Simulation summary

At the r²SCAN level, a (110)-oriented Hf1 Pd1 Ta1 Ti1 surface (P4mm) (11.4 Å film) shows a D(E) averaged from about 0.2 eV below to about 0.2 eV above EF of 1.053 states/eV per atom.
According to r²SCAN, a neutral Ba-site vacancy (VBa) (12-fold site) in Ba3 Cl2 O5 Tm2 (I4/mmm) (24-atom cell, from the pure elements) (remark: doubtful: it includes the strain energy of another functional's geometry) has a ΔEf of 7.46 eV.
According to r²SCAN, Au6 Cu2 In1 (Immm) has a volume of 16.7 A^3/atom.
According to LDA, Ba1 Ca2 P1 Sb1 (P4mm) has a calculated band gap of 1.44 eV.
At the r²SCAN level, Ge4 Ni2 Ti1 V1 (I4/mmm) shows an E_form of -0.17 eV atom⁻¹.
At the GGA-PBEsol level, SnTe3 (P4/mmm) shows a volume of 31.2 A^3/atom.
At the BLYP level, a neutral P-site vacancy (VP) (next to 4 Ga) in Al1 Ga3 P3 Sb1 (R3m) (32-atom cell) (remark: doubtful: the moment doesn't fit the electron count, so bands are partly filled on this k-mesh) shows a calculated gap between the highest occupied and lowest unoccupied levels of 0.000 eV.
According to AM05, a Bi atom occupying a Se lattice site (BiSe) in Cd2 Mg1 S1 Se2 (Imm2) (1 in 10) has a total spin moment ms of the cell of 0.997 Bohr magnetons and a highest spin moment of any atom of 0.269 Bohr magnetons.
At the r²SCAN level, S substituting for O in AuO (I41/a) (1 in 16) shows a lattice constant a of 6.870 angstrom, a c-axis length of 9.906 angstrom, an avg. dopant–NN distance (3 neighbors) of 2.271 angstrom and a volume change per atom of 2.292 %.
At the r²SCAN level, Rh3 Sn4 (R-3m) shows a D(E) averaged from about 0.2 eV below to about 0.2 eV above EF of 0.413 states/eV per atom.
At the r²SCAN level, the (11-20) surface of Sc4Pt2AgZn (R-3m) (11.6 Å film) shows a specific surface energy of 1.27 J m⁻².
According to GGA-PBEsol, a Ge atom occupying an Al lattice site (GeAl) in Al1 Au4 Mg1 Zn2 (R-3m) (1 in 4) has a D(E) averaged from about 0.4 eV below to about 0.4 eV above EF of 0.261 states/eV per atom.
At the r²SCAN+rVV10 level, a Ni atom occupying a Nb lattice site (NiNb) in Au2 Nb1 (P6/mmm) (1 in 9) (remark: doubtful) shows a substitutional energy of 1.81 eV.
At the MACE-MPA-0 (machine-learned potential) level, a Hf atom occupying a Ru lattice site (HfRu) in ruthenium dioxide (Pa-3) (1 in 8) shows a substitutional energy of -6.43 eV.
According to TPSS, a Mo atom occupying a W lattice site (MoW) in Al5 W1 (P6322) (1 in 6) (remark: doubtful: it includes the strain energy of another functional's geometry) has a substitutional energy of -0.52 eV.
According to MACE-MPA-0 (machine-learned potential), a Hf atom occupying a Ti lattice site (HfTi) (site 1 of 2) in N4 Ti3 Zr1 (Pmmm) (1 in 12) has a substitutional energy of -0.23 eV.
At the r²SCAN+D3(BJ)+SOC level, a B atom occupying a C lattice site (BC) (site 1 of 2) in C3 Hf4 O1 (Cmmm) (1 in 12) shows a D(E) averaged from about 0.4 eV below to about 0.4 eV above EF of 0.217 states/eV per atom.
At the HSE06 level, Pb substituting for Sr in Sr2AuBiO6 (C2/m) (1 in 10) shows a substitutional energy of 4.32 eV.
At the r²SCAN level, a neutral Cd-site vacancy (VCd) in Cd1 Cs2 S2 (Ibam) (50-atom cell, from the pure elements) shows a ΔEf of 4.01 eV.
According to r²SCAN, a (010)-oriented Au2 Bi1 In1 Sn1 surface (C2/m) (4.4 Å film) (remark: doubtful) has a D(E) averaged from about 0.2 eV below to about 0.2 eV above EF of 0.399 states/eV per atom.
At the r²SCAN+rVV10 level, a Mo atom occupying a Sb lattice site (MoSb) (3-fold site) in As1 S2 Sb2 (C2/m) (1 in 12) shows a substitutional energy of 1.32 eV.
According to LDA, a Pt atom occupying a Ru lattice site (PtRu) in CsCl-type ruthenium monosilicide (1 in 16) (remark: doubtful) has a D(E) averaged from about 0.4 eV below to about 0.4 eV above EF of 0.331 states/eV per atom.
At the r²SCAN+rVV10 level, a (100)-oriented C4 Ni1 Sc3 surface (Immm) (5.1 Å film) shows a specific surface energy of 2.57 J m⁻².
According to GGA-PBEsol, a (010)-oriented Sb1 Y2 surface (Pnma) (8.6 Å film) has a specific surface energy of 1.11 J m⁻².
According to r²SCAN+rVV10, Co1 Mg1 Zr1 (Cmcm) has a volume of 18.2 A^3/atom.
According to HSE06, a neutral Si-on-Zr antisite in ZrTi2SiO8 (Cmmm) (48-atom cell) has a calculated widest gap in the density of states around EF of 3.253 eV and a calculated gap between the highest occupied and lowest unoccupied levels of 3.253 eV.
At the r²SCAN level, Ag2 Cu1 S1 Se3 Ta1 (Cm) shows a mass per unit volume of 5.641 g cm⁻³, a mean NN distance of 2.407 angstrom, a lattice constant a of 8.775 angstrom, a unit cell dimension b of 8.567 angstrom, a c-axis length of 5.714 angstrom and a lattice parameter β (conventional cell) of 91.74 degrees.
According to r²SCAN, a Mg atom occupying a Sc lattice site (MgSc) (3-fold site) in P1 Sc3 (Pnma) (1 in 24) has a lattice constant a of 6.788 angstrom, a unit cell dimension b of 8.447 angstrom, a c-axis length of 5.747 angstrom and a volume change per atom of -0.228 %.
At the LDA level, Ca1 Cu11 Si1 (P-1) shows a D(E) averaged from about 0.4 eV below to about 0.4 eV above EF of 0.316 states/eV per atom.
At the GAM level, the (100) surface of KGeNO (Pca21) (11.5 Å film) shows an electron affinity of 2.20 eV.
At the r²SCAN+SOC level, Al2 N4 Sc1 Y1 (R3m) shows a harmonic mean of the directional hole effective masses of 0.434 mₑ.
At the HSE06 level, a neutral Ca-site vacancy (VCa) in Ag1 Ca2 Ge3 Zn4 (P-4m2) (30-atom cell) shows a D(E) averaged from about 0.4 eV below to about 0.4 eV above EF of 0.248 states/eV per atom.